{"compound": "Ga-for-Si substitution at plane 3, site 2 (4-fold coordinated by Si) in a-Ti₀.₅₀Si₀.₅₀-on-Si contact sample 1", "method": "r2SCAN (VASP, unrelaxed, k points: 2)", "E_seg (bulk → site) [eV]": -0.52, "electron barrier height shift [eV]": 0.420}
{"compound": "(10-11) grain boundary in ruthenium doped substitutionally with oxygen at the site of small local atomic volume", "method": "r2SCAN meta-GGA", "grain boundary segregation energy per defect [eV]": -1.46, "grain boundary energy (GBE) [J/m²]": -1.20, "excess volume [Å]": 0.660, "specific grain boundary resistance [fΩ m²]": 0.543}
{"compound": "oxidative addition of the H₃Si–SiH₃ bond to GeH(NH₂)", "method": "CCSD(T) at the basis limit", "E(TS) − E(separated reactants) for insertion [kJ/mol]": 68.61, "ΔE of reaction [kJ/mol]": -92.69, "S–T gap of the attacking species [kJ/mol]": 192.41}
{"compound": "As atom moving along the interfacial Si(II)–O–Si(IV) linkage (across 15, 142° Si–O–Si angle) in Si(001)/SiO₂ with interface roughness", "method": "HSE06 hybrid DFT", "formation energy with the atom's chemical potential taken in crystalline Si [eV]": 1.67}
{"compound": "a Σ19(331) grain boundary in Cu with S for its tight atom", "method": "r2SCAN meta-GGA", "grain boundary segregation energy per defect [eV]": -0.615, "grain boundary energy (GBE) [J/m²]": 0.208, "excess volume [Å]": 1.23, "specific grain boundary resistance [fΩ m²]": 0.914}
{"compound": "As for Si in the film (site 3, with 7 Ti and 1 Si as neighbours) at a contact of amorphous Ti0.50Si0.50 on Si, sample 7", "method": "a tunnelling model on HSE06 + spin-orbit coupling", "log base 10 of the area-specific contact resistance in Ω cm²": -9.01}
{"compound": "Σ3(111) Mo bicrystal with O inserted at grain-boundary interstitial site 2 (2× supercell)", "method": "PET-MAD (a learned potential)", "grain boundary segregation energy per defect [eV]": -2.13, "excess volume [Å]": 0.317}
{"compound": "In for Si in plane 1 (site 1, with 1 Ti and 4 Si as neighbours) at a contact of amorphous Ti0.50Si0.50 on Si, sample 10", "method": "a tunnelling model on HSE06 + spin-orbit coupling", "log base 10 of the area-specific contact resistance in Ω cm²": -8.15}
{"compound": "substitutional C on Si site 1 (2 Ge and 2 Si neighbors) in layer 2 of the a-Ti₀.₅₀(Si,Ge)0.50/Si₀.₅Ge₀.₅ interface (sample 17)", "method": "r2SCAN (VASP, relaxed, k points: 4)", "E_seg (bulk → site) [eV]": -0.29, "electron barrier height shift [eV]": 0.104, "dopant-induced volume change ΔV [Å^3]": -20.4}
{"compound": "O/Ir(111) after exposure to 1 L of O₂ at 450 K", "method": "BEEF-vdW (VASP)", "adsorption energy of the last-adsorbed oxygen atoms [eV]": -1.48, "average adsorption energy per O atom [eV]": -1.49}
{"compound": "S-doped Ru (10-12) GB (substitutional, loose site)", "method": "PET-MAD (a learned potential)", "grain boundary segregation energy per defect [eV]": -0.2, "grain boundary energy (GBE) [J/m²]": 0.55, "excess volume [Å]": 1.11}
{"compound": "wide sample 4 of the Si/amorphous Ti₀.₅₀Si₀.₅₀ interface with P in place of Si at site 6 of layer 1 (surrounded by 4 Ti and 3 Si)", "method": "r2SCAN (VASP, relaxed)", "E_seg (bulk → site) [eV]": -0.82, "electron barrier height shift [eV]": 0.008, "dopant-induced volume change ΔV [Å^3]": 0.725}
{"compound": "sample 14 of silicon contacted by amorphous Ti₀.₅₀Si₀.₅₀ with the Si atom at site 2 of plane 2 (adjacent to 2 Ti and 3 Si) replaced by Se", "method": "a tunnelling model on HSE06 + spin-orbit coupling", "log base 10 of the area-specific contact resistance in Ω cm²": -8.79}
{"compound": "(10-15) GB in Ru with interstitial C at site 3 and O substituting for Ru at the compressed site", "method": "r2SCAN (our DFT code, on a learned potential's structure, mesh ang: 32)", "grain boundary segregation energy per defect [eV]": -1.43}
{"compound": "O₂ on O-covered Ta(110) (θO = 3/4 ML)", "method": "BEEF-vdW (VASP, free layers: 2, k points: 12, layers: 4)", "energy barrier for O₂ dissociation [eV]": 0.00, "energy of dissociative adsorption of O₂ [eV]": -7.31, "Φ before O₂ adsorption [eV]": 5.60}
{"compound": "Se hop along Si⁴⁺–O–Al_Si in -2.1%-strained a-SiO₂ (Al substituted for Si⁴⁺, structure A, site 1, θ(Si–O–Si) = 119°, charge state -1)", "method": "r2SCAN (CP2K, relaxed, arrangements: 3)", "energy difference for the hop (final minus initial) [eV]": -0.410}
{"compound": "substitutional Sb on Si site 22, coordinated by 5 Ti and 2 Si, on the film side of the interface between Si and amorphous Ti₀.₅₀Si₀.₅₀ (wide sample 6)", "method": "r2SCAN meta-GGA", "dopant-induced volume change ΔV [Å^3]": 7.92, "residual ΔE after dopant removal [eV]": 0.0020, "unsigned residual change in volume following dopant removal [Å^3]": 0.048}
{"compound": "Σ11(113) grain boundary in Rh with substitutional P at the loose site", "method": "r2SCAN meta-GGA", "grain boundary segregation energy per defect [eV]": -0.97, "grain boundary energy (GBE) [J/m²]": -0.8, "excess volume [Å]": 0.897, "specific grain boundary resistance [fΩ m²]": 0.505}
{"compound": "Σ = 5 (310) boundary in copper containing oxygen in interstitial void 1", "method": "r2SCAN meta-GGA", "grain boundary segregation energy per defect [eV]": -1.06, "grain boundary energy (GBE) [J/m²]": 0.13, "excess volume [Å]": 0.730}
{"compound": "oxidative addition of the H₃Si–OH bond to AlF", "method": "MP2 (Psi4)", "E(TS) − E(separated reactants) for insertion [kJ/mol]": 50.27}
{"compound": "O/Pd(111) after exposure to 1 L of O₂ at 450 K", "method": "kinetic Monte Carlo on the mean of r2SCAN and BEEF-vdW", "oxygen surface coverage [ML]": 0.01}
{"compound": "Sn for Si in plane 4 (site 3, with 4 Si as neighbours) at a contact of amorphous Mo0.33Si0.67 on Si, sample 2", "method": "HSE06 + spin-orbit coupling", "E_seg (bulk → site) [eV]": 0.01, "electron barrier height shift [eV]": -0.025}
{"compound": "amorphous Ti₀.₃₃(Si,Ge)0.67 contact on Si₀.₅Ge₀.₅ (sample 2) with Ga in place of the plane-1 Si atom at site 2 (adjacent to 1 Ti, 2 Ge and 2 Si)", "method": "HSE06 (VASP, unrelaxed, k points: 2)", "E_seg (bulk → site) [eV]": -0.46, "electron barrier height shift [eV]": 0.209}
{"compound": "Ga for Si in plane 2 (site 4, with 2 Co and 3 Si as neighbours) at a contact of amorphous Co0.50Si0.50 on Si, sample 1", "method": "HSE06 (our DFT code, unrelaxed, k points: 2)", "E_seg (bulk → site) [eV]": -0.78, "electron barrier height shift [eV]": 0.01}